Simulation summary

NaAg4Cl5 in No. 139, under uniaxial strain of -0.75% in the [001] direction by r2SCAN meta-GGA → lowest optical-branch frequency at the BZ center (negative for an imaginary mode) 23.19 cm-1
Ga3Al2Bi3Sb2 in No. 5, biaxial ε_∥ = +2.4%, (001) plane by BEEF-vdW (remark: without LO-TO splitting) → highest-frequency Γ mode without LO–TO splitting 268 cm-1
BaLaH5 in No. 15 by DFT (PBEsol) (remark: without LO-TO splitting) → highest-frequency Γ mode without LO–TO splitting 1165 cm-1
TiVBr6 in No. 162 by r2SCAN+D3(BJ) (remark: doubtful) → average electron effective mass 1.28 m_0
TiZnAl2 in No. 139 by DFT (PBEsol) → calculated band gap 0.00 eV
In2Ga4PAs5 in No. 156 by SevenNet-l3i5+D3(BJ) (machine-learned potential) → lowest optical-branch frequency at the BZ center (negative for an imaginary mode) 31.17 cm-1
ordered Sn0.2Si0.8C in No. 82 by DFT (PBEsol) → C13 129.3 GPa, C33 349.9 GPa, C44 207.8 GPa, Poisson's ratio (Hill) 0.187, hardness (Vickers, empirical estimate) 24.15 GPa, longitudinal wave speed c_L in a polycrystal 9.838 km s⁻¹
alpha-Mg2C3, under +6.75% shear between [001] and [010] by DFT (PBEsol) → calculated band gap 1.62 eV